Simulation summary

| Formula | System | Method | Result |
|---|---|---|---|
| gaseous VF3 | name: vanadium trifluoride | ωB97M-V//ωB97X-D3(BJ) | vanadium 3d content of the orbital vacated by vertical electron removal 79 %; fluorine 2p content of the orbital vacated by vertical electron removal 17 %; hole-orbital weight outside the occupied free-atom shells (vertical ionization) 4 %; hole-orbital RMS radius (vertical ionisation) 1.0 Å |
| gaseous V(O)Me2 | name: dimethyloxovanadium | ωB97M-V//ωB97X-D3(BJ) | vanadium 3d content of the orbital vacated by vertical electron removal 80 %; vanadium 4s content of the orbital vacated by vertical electron removal 9 %; carbon 2p content of the orbital vacated by vertical electron removal 5 %; hole-orbital RMS radius (vertical ionisation) 1.1 Å |
| gaseous VOBr2 | name: dibromooxovanadium | ωB97M-V//ωB97X-D3(BJ) | vanadium 3d content of the orbital vacated by vertical electron removal 78 %; bromine 4p content of the orbital vacated by vertical electron removal 9 %; vanadium 4s content of the orbital vacated by vertical electron removal 8 %; hole-orbital RMS radius (vertical ionisation) 1.2 Å |